First-principles data

## tetragonal BaMn2Sb2(101) slab (space group I4/mmm), 8.4 Å thick film
r²SCAN results
remark: not the ground state; doubtful
vacuum work function: 3.14 eV

## monoclinic TiSnS4 (space group P2/m), two-dimensional structure, 2L
PBE+D3(BJ) results
remark: doubtful
vacuum work function: 6.37 eV

## tetragonal NbRu2Al(110) slab (space group P4/mmm), 4.4 Å thick film
GGA-PBE results
vacuum work function: 4.55 eV

## gamma''-Ni3Nb(100) slab (space group I4/mmm), 5.5 Å thick film
GGA-PBEsol results
vacuum work function: 4.54 eV

## trigonal GeSiCSn(11-20) slab (space group P3m1), 5.6 Å thick film
GGA-PBE results
vacuum work function: 4.89 eV

## B3As2Sb (space group P3m1), (11-20) surface, 5.2 Å film
r²SCAN results
vacuum work function: 5.35 eV

## bcc In(001) slab, 9.5 Å thick film
GGA-PBE results
vacuum work function: 3.82 eV
measured: In (I4/mmm): work function 4.02 eV

## tetragonal Mo2Ga5(100) slab (space group P4/mbm), 13.7 Å thick film
GGA-PBEsol results
vacuum work function: 4.57 eV

## Sb2STe2, Si substituting for Sb (5-fold site) in a sheet, 1 in 12
r²SCAN results
vacuum work function: 5.01 eV

## hcp Ni(0001) slab (space group P6_3/mmc), 14.3 Å thick film
GGA-PBE results
vacuum work function: 5.06 eV
measured: Ni (Fm-3m): work function 5 eV (approximate value, photoelectric)

## tetragonal NbAs(100) slab (space group I4_1md), 8.6 Å thick film
GGA-PBE results
vacuum work function: 4.58 eV

## tetragonal Ca2ZnN2(100) slab (space group I4/mmm), 8.9 Å thick film
r²SCAN results
vacuum work function: 3.40 eV

## Co3Al4 (space group C2/m), (001) surface, 13.5 Å film
GGA-PBEsol results
remark: doubtful: the run may have ended in a false, metastable or unconverged electronic or spin state
vacuum work function: 4.42 eV

## trigonal ZnPbNP(11-20) slab (space group P3m1), 5.7 Å thick film
PBE+D3(BJ) results
vacuum work function: 5.21 eV

## orthorhombic NiGe(100) slab, 5.3 Å thick film
GGA-PBEsol results
vacuum work function: 4.53 eV

## orthorhombic TiTaSi4(010) slab (space group Amm2), 5.3 Å thick film
r2SCAN+SOC results
vacuum work function: 4.68 eV

## IrNiSi2, (010)-oriented film, ~12 Å thick, indexed on the ordered crystal's axes
RPBE results
vacuum work function: 4.54 eV

## In2AsBi (space group P4mm), sheet, 1 layer
rev-vdW-DF2 results
remark: doubtful
vacuum work function: 4.30 eV

## AuPdSn2, (11-20)-oriented film, about 8 Å thick, with silver in place of the outermost tin
GGA-PBE results
vacuum work function: 4.76 eV

## inverse Heusler Cr2CoAl(110) slab, 8.1 Å thick film
GGA-PBEsol results
remark: doubtful
vacuum work function: 4.76 eV

## η-AuSn4(001) slab (space group Ccce), 9.8 Å thick film
GGA-PBEsol results
vacuum work function: 4.38 eV

## rutile VO2(100) slab, 9.1 Å thick film
DFT-LDA results
vacuum work function: 6.00 eV
measured: VO2 (P21/c): work function 4.81 eV

## C54 TiSi2 (space group Fddd), (010) surface, 4.1 Å film
GGA-PBE results
vacuum work function: 4.40 eV
measured: TiSi2 (Fddd): work function 4 eV

## trigonal NbS2 (space group P-3m1), two-dimensional structure, 1 layer thick
vdW-DF results
vacuum work function: 5.41 eV